Simulation summary

When Ruddlesden-Popper Sr2TiO4 (I4/mmm, tetragonal) (shear strain of +1.5% between the [100] and [001] directions) is calculated with r²SCAN, the avg. NN distance r_NN is 2.109 Å, the min. Ti–1NN distance is 1.944 Å and the maximum first-shell Ti–neighbour separation r_max is 1.987 Å.

We ran r²SCAN on SrIn5 (P6/mmm) (+1.12% shear strain between [11-20] and [0001]) and found that its avg. NN distance r_NN is 3.158 Å, its min. In–1NN distance is 3.005 Å and its maximum first-shell In–neighbour separation r_max is 3.935 Å.

When BaPb2V6O18 (C2) (+1.5% shear strain between [001] and [010]) is calculated with HSE, the avg. NN distance r_NN is 1.768 Å, the min. O–1NN distance is 1.619 Å and the maximum first-shell O–neighbour separation r_max is 1.809 Å.

We ran r²SCAN on BaPtZn (P63/mmc, hexagonal) (uniaxially strained by +2% along [11-20], zero transverse strain) and found that its avg. NN distance r_NN is 2.861 Å, its min. Pt–1NN distance is 2.582 Å and its maximum first-shell Pt–neighbour separation r_max is 2.588 Å.

When Cu4ZrTe4 (I-42m, tetragonal) (keeping the Cu4TiTe4 lattice) is calculated with r²SCAN, the avg. NN distance r_NN is 2.598 Å and the average distance from the Zr site to its 10 nearest neighbors is 2.847 Å.

When CdGeAsSb (Cc, monoclinic) (keeping the CdSnAsSb lattice) is calculated with r²SCAN, the avg. NN distance r_NN is 2.650 Å and the average distance from the Ge site to its 4 nearest neighbors is 2.649 Å.

We ran r²SCAN on Na2LaBiTeS3 (Pm) (+1% uniaxial strain along [001], other dimensions held) and found that its avg. NN distance r_NN is 2.882 Å, its min. Bi–1NN distance is 2.812 Å and its maximum first-shell Bi–neighbour separation r_max is 3.058 Å.

When K2InBiCl6 (R3) (+2.25% shear strain between [11-20] and [0001]) is calculated with r²SCAN, the avg. NN distance r_NN is 2.841 Å, the min. In–1NN distance is 3.050 Å and the maximum first-shell In–neighbour separation r_max is 3.219 Å.